Task: estimate the MACE-MPA-0 (machine-learned potential) result for a Ge_{N} center (site 2 of 3) in Ba2VN3 (Cmce) (1 out of 12).
Answer: substitution energy 2.79 eV

Q: What does PBEsol give for Ta substituting for Ti in TiZn (P4/mmm) (1 in 16)?
A: The substitution energy is 0.39 eV.

Task: estimate the vdW-DF2 result for a Zr_{Ca} center in rhombohedral CaC6 (1 out of 8) (remark: doubtful: it includes the strain energy of another functional's geometry).
Answer: substitution energy 1.63 eV

Q: What does HSE06 give for a Ba_{La} center in LaSbO4 (C2/c) (1 out of 8)?
A: The substitution energy is 5.17 eV.

Q: What does HSE06 give for an Al_{Zn} center in ordered SrMg0.8Zn0.2 (P4/mmm) (1 out of 4) (remark: doubtful: it includes the strain energy of another functional's geometry)?
A: The substitution energy is -0.05 eV.

Q: What does SOGGA give for a Te_{Ir} center in Ba2IrO4 (I4/mmm) (1 out of 5) (remark: doubtful: it includes the strain energy of another functional's geometry)?
A: The substitution energy is -1.20 eV.

Q: What does r²SCAN give for a Sn_{Ni} center in Cu3Au-type MnNi3 (1 out of 24) (remark: doubtful)?
A: The substitution energy is 0.32 eV.

Task: estimate the BEEF-vdW result for a P_{N} center (site 6 of 6) in Sc3GaAl2N6 (P3m1) (1 out of 18) (remark: doubtful: it includes the strain energy of another functional's geometry).
Answer: substitution energy 1.38 eV

Task: estimate the TM result for Br substituting for O in Ba2SrSeO6 (Fm-3m) (1 in 24) (remark: doubtful: it includes the strain energy of another functional's geometry).
Answer: substitution energy 4.03 eV

Task: estimate the r²SCAN result for a Pt_{Ga} center in GaSb (1 out of 16) (remark: doubtful).
Answer: substitution energy 0.59 eV

Task: estimate the vdW-DF3-opt1 result for an Au_{Pd} center in TiPdNi4 (F-43m) (1 out of 4).
Answer: substitution energy 0.01 eV

Q: What does r²SCAN give for a Pt_{Mg} center in bridgmanite (MgSiO3) (1 out of 8)?
A: The substitution energy is 9.28 eV.

Q: What does PBEsol give for Cl substituting for S (site 2 of 4) in ZrSn3S6Te2 (Cm) (1 in 12)?
A: The substitution energy is -0.71 eV.

Task: estimate the HSE06 result for Gd substituting for Ba in cubic perovskite BaNbO3 (Pm-3m) (1 in 8) (remark: doubtful: it includes the strain energy of another functional's geometry).
Answer: substitution energy 1.46 eV

Task: estimate the PBEsol result for Fe substituting for Cu (site 1 of 2) in RhCu3 (I4/mmm) (1 in 24).
Answer: substitution energy 0.09 eV

Task: estimate the HSE06 result for an Y_{Sc} center in ScBiO4 (Cmmm) (1 out of 4).
Answer: substitution energy 0.14 eV

Q: What does rev-vdW-DF2 give for a Sn_{Cu} center in CuAl2O4 (I4_1/amd) (1 out of 4) (remark: doubtful: it includes the strain energy of another functional's geometry)?
A: The substitution energy is -2.18 eV.

Q: What does LDA give for a Te_{P} center in GaAl2PSb2 (Cm) (1 out of 6) (remark: doubtful: it includes the strain energy of another functional's geometry)?
A: The substitution energy is 0.99 eV.

Q: What does LDA give for a Pb_{In} center in ZnInAlTe4 (I-4) (1 out of 8) (remark: doubtful: it includes the strain energy of another functional's geometry)?
A: The substitution energy is 1.08 eV.

Task: estimate the PBEsol result for Pd substituting for Co (4-fold site) in Co5B2P (Fmmm) (1 in 20) (remark: doubtful: it relaxed to a cell whose proportions differ from the given one's by over 8%).
Answer: substitution energy 1.26 eV

Q: What does PBEsol give for a Ni_{Ag} center in Ti3AgCu4 (Pmm2) (1 out of 4)?
A: The substitution energy is -0.59 eV.

Task: estimate the optPBE-vdW result for a S_{N} center in Sr3NBi (P6_3/mmc) (1 out of 6) (remark: doubtful: it includes the strain energy of another functional's geometry).
Answer: substitution energy -1.35 eV

Q: What does OFR2 give for an As_{S} center (site 2 of 2) in Pt3S2Se2Te2 (P3m1) (1 out of 8) (remark: doubtful: it includes the strain energy of another functional's geometry)?
A: The substitution energy is -0.09 eV.

Task: estimate the r²SCAN result for vanadium substituting for Cr in C40 CrSi2 (1 out of 9).
Answer: substitution energy -0.52 eV

Q: What does PET-OMAD-S (machine-learned potential) give for a Cd_{Pd} center in PdNi2Sn (P4/mmm) (1 out of 8)?
A: The substitution energy is 1.15 eV.

Q: What does HSE06+D3(BJ) give for Nb substituting for Ta (next to 3 S and 3 Se) in Hf2Ta2SSe7 (P3m1) (1 in 6) (remark: doubtful: it includes the strain energy of another functional's geometry)?
A: The substitution energy is -0.02 eV.

Q: What does HSE06 give for a Mo_{Hg} center in cinnabar-type HgSe (P3_221) (1 out of 12) (remark: doubtful: it includes the strain energy of another functional's geometry)?
A: The substitution energy is 1.35 eV.

Task: estimate the HSE06 result for a Ge_{Al} center in MgInAlSe4 (I-4) (1 out of 8) (remark: doubtful: it includes the strain energy of another functional's geometry).
Answer: substitution energy 2.86 eV

Task: estimate the HSE06 result for Ge substituting for Al (next to 8 Ni) in Ni3CuAl4 (Pmmm) (1 in 16).
Answer: substitution energy 1.10 eV

Task: estimate the HSE06 result for an Ir_{Co} center in SrCoRuGe2 (I-4m2) (1 out of 5).
Answer: substitution energy -1.62 eV

Q: What does AM05 give for a Se_{Cl} center in Cs2AgAuCl2Br4 (I4/mmm) (1 out of 8) (remark: doubtful: it includes the strain energy of another functional's geometry)?
A: The substitution energy is 2.19 eV.

Task: estimate the PBEsol result for an O_{N} center (site 3 of 4) in Y3Sc3In2N8 (R-3m) (1 out of 24).
Answer: substitution energy -3.01 eV